{"formula": "otherwise H-terminated Si(001)-(2×1)", "case": "reaction SiH2I2(g) → SiH2I* + I* (dissociative adsorption) at the two atoms of one dimer (bare Si and bare Si), 2.36 nm² surface cell", "xc": "RPBE//r2SCAN+rVV10", "remark": "not checked against measurements", "E_ads of the unreacted molecule (negative = bound) [eV]": 0.00, "reaction energy relative to the separated reactants [eV]": -1.82}
{"formula": "α-cristobalite SiO2(101) with 4.9 single Si-OH groups per nm²", "case": "reaction O-H* + SiH(NMe2)3 → O-Si(NMe2)3* + H2 (first ligand exchange), 1.63 nm² surface cell", "xc": "rev-vdW-DF2//r2SCAN+rVV10", "remark": "not checked against measurements", "E_ads of the unreacted molecule (negative = bound) [eV]": -0.89, "E_rxn (separated products vs. separated reactants) [eV]": -1.75, "product-complex energy relative to the separated reactants (products adsorbed, not yet desorbed) [eV]": -1.81, "energy required to desorb the gaseous product [eV]": 0.06}